In monomer at an A step (square microfacet) on Rh(111) by transition-state theory on PBEsol (remark: the same calculation in r2SCAN+rVV10 missed its lab check on barriers) -> periphery-diffusion hopping rate per path along the foot of the step at 25 °C 990000 s⁻¹, periphery-diffusion hopping rate per path along the foot of the step at 100 °C 1.9e+07 s⁻¹, periphery-diffusion hopping rate per path along the foot of the step at 250 °C 5.8e+08 s⁻¹, periphery-diffusion hopping rate per path along the foot of the step at 400 °C 3.8e+09 s⁻¹
indium gallium zinc oxide (P2/m, #10), N–Zn complex (N_O–Zn_Ga), with an ordered cation distribution, O site with local environment 2 Ga + 2 Zn, mean neighbour distance 1.99 Å, net spin moment 2 μB when the charge is +2 and 1 μB when it is +1, in a metastable geometry when it is +2 by DFT (r2SCAN) (remark: one charge is never the lowest (negative U); such energies were too low in their lab check) -> Eem^vert (e⁻ capture, initial q = +2) 0.37 eV, E_abs for hole photoemission to the valence band from q = +2 (vertical) 1.42 eV
pristine (0001) facet of β-phase Si₃N₄, C atom (in C8H12Pt; bonded to 3 H and Pt; C-Pt 2.05 Å) of reacted Pt(MeCp)Me3 (split into C9H15Pt (on N and Si) and H (on N)), surface concentration Γ = 0.67 nm⁻² by r²SCAN ΔSCF on r²SCAN+rVV10 geometries (remark: its lab check passed, but had no case like this; the surface is metastable, as it has a lower form; other products may be lower) -> C 1s BE (vs. E_vac of the adsorbate-free surface, one-point calibration to experiment) 289.59 eV
OH-terminated α-cristobalite SiO₂(101) with 4.9 OH nm⁻² as single silanols, reaction O-SiHCl2* + N2O → O-SiCl2(OH)* + N2 (oxidant's insertion; following O-H* + SiHCl3 → O-SiHCl2* + HCl; the grafted Si is bonded to one O of the surface), lateral cell size 1.63 nm² by HSE06-D3(BJ)//r²SCAN+rVV10 with a CCSD(T) cluster correction (remark: not checked against measurements) -> energy of adsorption of the unreacted species (exothermic taken as negative) -0.26 eV, net energy change from isolated reactants to isolated products -4.43 eV, reaction energy ΔEr before product desorption, referenced to the separated reactants -4.55 eV, volatile by-product desorption energy 0.12 eV
180° domain wall on (010) in ferroelectric orthorhombic Pca2_1 Hf₀.₅Zr₀.₅O₂ with P substituted for Hf at the wall, X2^- mode changes sign across the DW, polar layers unshifted (locally Pbca), [001] layered cation ordering, q = +1, site (0, 0, 0) in the nonpolar reference cell, 1 defect/53 Å² of DW, DW motion by O shifts across the cation plane by r²SCAN+rVV10 (remark: not checked against measurements; the defect partly reverses its neighbours; a lower path may be missing; uncorrected for its images' field, which can attract the wall) -> energy barrier for the domain wall to step through the defect in the easier direction 1.132 eV, Eb (wall step through the defect, harder direction) 1.386 eV, overall energy barrier for the domain wall to pass the defect, easier direction 1.796 eV, maximum cumulative energy rise as the domain wall passes the defect, harder direction 1.797 eV
clean MgO(100) surface, Cl atom (in Cl3Si; bonded to Si, and to Mg of the surface; Cl-Si 2.07 Å, Cl-surface Mg 2.68 Å) of the adsorbed product of the step Si2Cl6 → SiCl3* + SiCl3* (SiCl3 = trichlorosilyl), surface concentration Γ = 0.71 nm⁻² by r²SCAN on r²SCAN+rVV10 geometries (remark: the product may have lower forms) -> ground-state partial charge on Cl from Bader analysis -0.77 e, Cl Bader charge (core-hole state, incl. hole charge) -0.01 e, ΔN_Bader of the adsorbate (core-hole state minus ground state, overestimates charge transfer) 0.13
initially clean amorphous HfO₂ in which O is replaced by 2 F, 0.8 per square nanometre, recoil ejection of Hf from the surface, kick along the outward normal to the Hf atom, which has 5 Hf-O and 1 Hf-F bonds to the surface and lies 1.08 Å below the highest atom, 1.19 nm² cell at 0 K, one trajectory after a recoil of 19.77 eV, the departing fragment being the kicked atoms with any ligands that hung on them, less any that have broken away by r²SCAN molecular dynamics (remark: a learned potential made the glass) -> sphere-projected magnetic moment of the leaving fragment at 12.97 fs 0.00 μ_B, sphere-projected magnetic moment of the leaving fragment at 23.71 fs 0.00 μ_B, sphere-projected magnetic moment of the leaving fragment at 37.94 fs 0.00 μ_B, sphere-projected magnetic moment of the leaving fragment at 51.05 fs 0.00 μ_B, sphere-projected magnetic moment of the leaving fragment at 67.38 fs 0.00 μ_B, sphere-projected magnetic moment of the leaving fragment at 84.94 fs 0.00 μ_B
aqueous cleavage of the Si-O bond of Si(OH)3-OAs(OH)2 (a cluster model of arsenic-doped oxide) by HF with HCl, 1 M pre-complexed etchant, +3 explicit H2O, associative route by LC-ωPBE-D3(BJ)/SMD//B3LYP-D4 (remark: this method missed its lab check) -> Gibbs energy of activation at 25 °C taken as the largest increase from the reactants or any preceding minimum 46.1 kJ/mol, common logarithm of the transition-state theory (TST) rate per bond per second with 1 molar pre-associated etchant at 25 °C 4.7
a-In–Ga–Zn–O with cation ratio In:Ga:Zn = 1:3:6, O atom (neighbours Zn at 1.96 Å (which has 4 O), Zn at 1.97 Å (4 O), Ga at 2.01 Å (5 O), In at 2.13 Å (5 O)), quenched sample no. 5, free of defects, convolved with a 1 eV broadening function, energies calibrated on the observed peak of ZnO by LAK with a full core hole on r²SCAN geometries (remark: such values missed their lab check; a learned potential made the glass) -> X-ray absorption peak energy Ep (O K edge, 5th of 5 peaks) 546.5 eV
fluorinated w-ZnO(10-10), 11.9 F nm⁻², Cl atom (in Cl3Si; bonded to Si; one of 3 alike) of reacted SiCl4 (split into Cl3Si (on O) and Cl (on Zn)), surface concentration Γ = 0.75 nm⁻² by r²SCAN ΔSCF on r²SCAN+rVV10 geometries (remark: its lab check passed, but had no case like this; the surface is metastable, as it has a lower form; other products may be lower) -> Cl 2p3/2 BE (vs. E_vac of the adsorbate-free surface, one-point calibration to experiment) 206.76 eV
thermal ALD, MoCp2Cl2/NH₃, Mo on Mo(110), doses: 10 Pa for 2 s then 100 Pa for 10 s, with 5 s purges by a mean-field microkinetic model on r²SCAN+rVV10//rev-vdW-DF2 (worse than guessing on published processes) (remark: this model missed its lab check; the precursor already loosens a ligand as it lands; the model has no sink for the precursor's carbon, so any that stays limits growth; no growth of Mo, with solid C favoured; that may be false, as this functional puts deposition too far uphill) -> net growth per cycle (GPC) of Mo at 100 °C 0.00 atoms/nm², net growth per cycle (GPC) of Mo at 200 °C 0.00 atoms/nm², net growth per cycle (GPC) of Mo at 300 °C 0.00 atoms/nm², net growth per cycle (GPC) of Mo at 400 °C 0.00 atoms/nm²
amorphous oxide of Ga and Zn in the atomic ratio 1:5, O atom (bonded to 1 Ga and 2 Zn; 3.11 Å from the defect) at interstitial H (charge -1; as a hydroxyl; nearest metals Ga at 2.3 Å, Zn at 2.6 Å, Zn at 2.7 Å, Ga at 2.7 Å and Ga at 3.4 Å) by HSE06 on r²SCAN geometries (remark: such values missed their lab check; a learned potential made the glass; metals trap two of the electrons, and in HSE06 such forms are almost never as stable as charge +1) -> oxygen-17 quadrupolar coupling C_Q 5.62 MHz
fully NH-covered TiN(111), with NH on the N sites that continue the bulk lattice, Ta atom (in C8H24N4Ta; bonded to 4 N, and to N of the surface) of the adsorbed product of the step N-H* + Ta(NMe2)5 → N-Ta(NMe2)4* + HNMe2, surface concentration Γ = 1.08 nm⁻² by PBEsol ΔSCF on r²SCAN+rVV10 geometries (remark: not checked against measurements; an idealized termination; the product may have lower forms; less sure for a transition metal in a compound) -> core-level Ta 4f7/2 binding-energy shift (relative to Ta bonded to 5 N in gaseous Ta(NMe2)5, after adding the adsorbate-free surface's work function) -1.89 eV
amorphous oxide of In and Zn in the atomic ratio 1:5, O atom (neighbours Zn at 1.96 Å (which has 4 O), Zn at 1.96 Å (4 O), Zn at 2.00 Å (4 O), Zn at 2.08 Å (5 O)), quenched sample no. 5, free of defects, convolved with a 1 eV broadening function, energies calibrated on the observed peak of ZnO by r²SCAN with a full core hole (remark: such values missed their lab check; a learned potential made the glass) -> O K-edge onset energy (σ = 0.25 Mb) 532.17 eV, O K-edge absorption centroid position in the 528–548 eV window 538.48 eV, energy of the 1st of 2 peaks in the oxygen K-edge X-ray absorption spectrum 535.2 eV, O K-edge absorption peak energy (2nd of 2 peaks) 543.1 eV
α-aluminium oxide, Zn–Zr complex (Zn_Al–Zr_Al), charge +1, spin 1/2, about C1 symmetry, nucleus: O with 3 Al at 1.86 to 2.02 Å, with the most spin by PBEsol on HSE06 geometries -> isotropic ¹⁷O hyperfine constant A_iso -22.9 MHz, ¹⁷O dipolar hyperfine coupling T (A∥ = a_iso + 2T) -74.5 MHz, ¹⁷O NQCC -7.48 MHz, site spin magnetisation (Voronoi-cell integration) 0.474 electrons
adsorbed CHCHCH splitting into adsorbed C₂H₂ and CH on the C54-TiSi₂(131) slab (Si/Ti-terminated, axes a < b < c) by harmonic transition-state theory on RPBE//rev-vdW-DF2 (remark: a much lower path may exist) -> 200 °C forward rate constant, log10(k/s⁻¹) 0.8, 300 °C forward rate constant, log10(k/s⁻¹) 3.0, 400 °C forward rate constant, log10(k/s⁻¹) 4.5, common logarithm of the rate constant of the back reaction in s⁻¹ per site, at 300 °C and unit coverages 2.2